Simulation summary

With TPSS, we obtain for Ge3As4 [P-43m] (remark: doubtful: the gap is so narrow that the bands may be crossed or inverted) a calculated smallest direct gap of 0.267 eV.

Calculations on Rh2Ni3 [Immm] (-1.5% biaxial strain in the (100) plane) with DFT (r2SCAN) yield a largest Ni–ligand distance in the first coordination shell of 2.639 angstrom and a (100) out-of-plane strain of 1.219 %.

With r2SCAN+D3(BJ)-ATM, we obtain for CdHgO2 [P63/mmc] (remark: doubtful) an orientationally averaged electronic relative permittivity ε_r,∞ of 5.090 and a static refractive index n(0) averaged over directions of 2.256.

With DFT-PBEsol, we obtain for LiSr2NTe [P4/mmm] an elastic constant C44 of 38.42 GPa, a ν_VRH of 0.200, a polycrystalline longitudinal sound velocity of 4.635 km s⁻¹, an isotropic aggregate V_S of 2.839 km s⁻¹ and a Θ_D (elastic) of 328.0 K.